Within HSE06, rhombohedral CGe3 in R3m, rhombohedral (-0.75% strain applied along the [11-20] axis) is found to have a density of electronic states g(E) within roughly 0.2 eV on either side of the Fermi level of 0.076 states/eV per atom. tetragonal AuCu2Se4V in P-42m, tetragonal was studied in BLYP, where its conduction-band effective mass equals 1.70 m_e. monoclinic Ca2HfSb4Ta in P2/m, monoclinic was studied in rVV10, where its density of electronic states g(E) within roughly 0.2 eV on either side of the Fermi level equals 0.522 states/eV per atom. Within HSE06, trigonal AuNi2Sn2 in P3m1, trigonal (at 12 GPa) is found to have a density of electronic states g(E) within roughly 0.2 eV on either side of the Fermi level of 0.273 states/eV per atom.